Q: What does DFT-LDA give for MgLaCo2P2 in P-3m1?
A: The E_f is -0.89 eV/atom.

Task: estimate the r2SCAN meta-GGA result for Ti6NbAlC4 in P-6m2.
Answer: E_f -0.82 eV/atom

Q: What does r2SCAN meta-GGA give for B2NP in P-4m2?
A: The E_f is -0.36 eV/atom.

Task: estimate the rVV10 result for Sn2SSe3 in C2/m.
Answer: E_f -0.35 eV/atom

Task: estimate the DFT (PBEsol) result for FeTe5 in C2/m.
Answer: E_f 0.07 eV/atom

Q: What does DFT-LDA give for MnPd2Ga in Fm-3m?
A: The E_f is -0.32 eV/atom.
Experiment gives it a formation enthalpy of -218 kJ/mol (L21).

Task: estimate the HSE06 hybrid DFT result for IrNiGe2 in Pmc21.
Answer: E_f -0.41 eV/atom

Q: What does WC give for SrZn2Ag3 in P6/mmm (remark: doubtful: it includes the strain energy of another functional's geometry)?
A: The E_f is -0.23 eV/atom.

Task: estimate the r2SCAN meta-GGA result for Li2MgSnSe4 in P2/m.
Answer: E_f -1.05 eV/atom

Q: What does AM05 give for Sr2CdAs2 in Cmc21 (remark: doubtful: it includes the strain energy of another functional's geometry)?
A: The E_f is -0.93 eV/atom.

Q: What does MS-B86bl give for SrMoIr in P4/nmm?
A: The E_f is 0.03 eV/atom.

Q: What does WC give for WVGe2Si2 in Cm (remark: doubtful: it includes the strain energy of another functional's geometry)?
A: The E_f is -0.26 eV/atom.

Task: estimate the optPBE-vdW result for Sr4SbBiO in I4mm.
Answer: E_f -1.66 eV/atom

Task: estimate the PET-MAD-S 1.6 (machine-learned potential) result for Mg4Zn2In in R-3m.
Answer: E_f -0.04 eV/atom

Task: estimate the r2SCAN meta-GGA result for monoclinic nickel diphosphide in C2/c.
Answer: E_f -0.42 eV/atom
In experiments on it, the formation enthalpy is -129.3 kJ/mol (298 K, relative to white phosphorus).

Task: estimate the r²SCAN+rVV10 result for OsPdAs in F-43m.
Answer: E_f 0.14 eV/atom

Q: What does BEEF-vdW give for K4Cu3Ag in Pmm2?
A: The E_f is 0.15 eV/atom.

Q: What does PBEsol+D3 give for Ca2BiI in R-3m (remark: doubtful: it includes the strain energy of another functional's geometry)?
A: The E_f is -1.31 eV/atom.

Q: What does SevenNet-0 (machine-learned potential) give for BaCaSnO4 in Cmcm?
A: The E_f is -2.33 eV/atom.

Task: estimate the HSE06 hybrid DFT result for Sr5CaMg2Ag4 in I4/mmm.
Answer: E_f -0.15 eV/atom

Task: estimate the r²SCAN+rVV10 result for TlInPbBr2I2 in Cm.
Answer: E_f -0.98 eV/atom

Q: What does DFT (PBEsol) give for CaInCl3 in Cmcm?
A: The E_f is -1.81 eV/atom.

Q: What does DFT (PBEsol) give for YMnAl2 in Cmcm?
A: The E_f is -0.30 eV/atom.

Task: estimate the optPBE-vdW result for Nb2VRh in P4/mmm.
Answer: E_f -0.25 eV/atom